First-principles data

monoclinic ordered Cd0.4Hg0.6Se0.4Te0.6 [Cm], neutral V_Hg (site 3 of 3), 30-atom simulation cell, with respect to the elemental phases
functional: SevenNet-l3i5 (machine-learned potential)
ΔEf: 0.86 eV

monoclinic TaScO4 [Pc], neutral V_Ta, 24-atom simulation cell, with respect to the elemental phases
functional: LDA
ΔEf: 15.00 eV

monoclinic AlIn5P2As4 [Pm], neutral As_P (next to 2 Al and 2 In), 24-atom simulation cell, with respect to the elemental phases
functional: PBE
remark: doubtful
ΔEf: -0.02 eV

Au2Bi [Fd-3m], neutral Bi vacancy, 24-atom cell, Au-rich
functional: MS2
remark: doubtful: it includes the strain energy of another functional's geometry
ΔEf: 1.30 eV

cubic TiSrO3 [Pm-3m], neutral V_O, 35-atom simulation cell, with respect to the elemental phases
functional: AM05
remark: doubtful: it includes the strain energy of another functional's geometry
ΔEf: 5.28 eV

MgAg3 [I4/mmm], neutral Mg-on-Ag antisite (site 1 of 2), 32-atom cell, Ag-rich
functional: PBEsol
ΔEf: 0.57 eV

WMoSSe3 [P3m1], neutral W-on-Se antisite (site 2 of 3), 24-atom cell, from the pure elements
functional: rev-vdW-DF2
ΔEf: 5.73 eV

orthorhombic ordered Ga0.5Al0.5P0.75As0.25 [Amm2], neutral P_As, 32-atom simulation cell, with respect to the elemental phases
functional: PBE
remark: doubtful: it includes the strain energy of another functional's geometry
ΔEf: -0.37 eV

Sn2Si4C3Ge3 [P3m1], neutral Sn-on-Si antisite (site 1 of 4), 36-atom cell, from the pure elements
functional: PET-OMat-S (machine-learned potential)
ΔEf: 0.95 eV

orthorhombic ordered Sn0.75Si0.25O2 [Cmmm], neutral Li_i, 24-atom simulation cell, with respect to the elemental phases
functional: PBEsol
ΔEf: -0.69 eV

CuPt-type In0.5Ga0.5P, neutral V_P (next to 3 Ga and 1 In), 28-atom simulation cell, with respect to the elemental phases
functional: PBEsol
ΔEf: 3.07 eV

rhombohedral ordered Ga0.5Al0.5P [R3m], neutral O_i, biaxial ε∥ = +4.5% in (0001) ({111} in cubic indices), 28 atoms/cell, μi from the pure elements
functional: SevenNet-0 (machine-learned potential)
ΔEf: -1.65 eV